* Nb at the Σ5 (210)[001] symmetric tilt grain boundary in fcc Cu, one solute atom per 0.86 nm²: GGA-PBEsol (remark: the same calculation in r2SCAN missed its lab check) segregation energy from a substitutional site in bulk Cu (negative if bound) (most stable site) -0.65 eV
* Ni at the coincidence interface of Cu(111) with O-terminated α-quartz SiO2(0001), one solute atom per 0.66 nm², matched at 4:1 surface cells, rotated by 0°, SiO2 strained by 2.8% and 2.8%: GGA-PBEsol (remark: not checked against measurements; an idealized interface, with no sites tried inside the SiO2) segregation energy from a substitutional site in bulk Cu (negative if bound) (most stable site) -0.03 eV
* Nb at the coincidence interface of Cu(111) with bcc Ta(110), substituting on the most open Cu site, one solute atom per 0.78 nm², matched at 14:10 surface cells, rotated by 10.2°, Ta strained by 3.1% and -2.7%: r²SCAN (remark: not checked against measurements; an idealized interface, with no sites tried inside the Ta) segregation energy from a substitutional site in bulk Cu (negative if bound) -0.78 eV
* Y at the coincidence interface of Cu(111) with β-Si3N4(0001), substituting on the most open Cu site, one solute atom per 0.50 nm², matched at 9:1 surface cells, rotated by 0°, Si3N4 strained by -0.3% and -0.3%: r²SCAN (remark: not checked against measurements; an idealized interface, with no sites tried inside the Si3N4; the solute relaxes over 1 Å off that site) segregation energy from a substitutional site in bulk Cu (negative if bound) -2.09 eV
* Zr at the coincidence boundary between Cu (001) and TiN (001), one solute atom per 0.83 nm², matched at 13:9 surface cells, rotated by 33.7°, TiN strained by 1.5% and 1.5%: RPBE (remark: not checked against measurements; an idealized interface, with no sites tried inside the TiN) segregation energy from a substitutional site in bulk Cu (negative if bound) (most stable site) -1.47 eV
* Ga at the coincidence interface of Cu(111) with Ta-terminated trigonal Ta2N(0001), substituting on the most compressed Cu site, one solute atom per 0.72 nm², matched at 13:9 surface cells, rotated by 13.9°, Ta2N strained by -1.2% and -1.2%: r²SCAN (remark: not checked against measurements; an idealized interface, with no sites tried inside the Ta2N) segregation energy from a substitutional site in bulk Cu (negative if bound) 0.01 eV
* In at the coincidence-site interface formed by joining Cu(111) to Ti(0001), one solute atom per 0.66 nm², matched at 4:3 surface cells, rotated by 30°, Ti strained by -0.6% and -0.6%: GGA-PBEsol (remark: not checked against measurements; an idealized interface, with no sites tried inside the Ti) segregation energy from a substitutional site in bulk Cu (negative if bound) (most stable site) -0.14 eV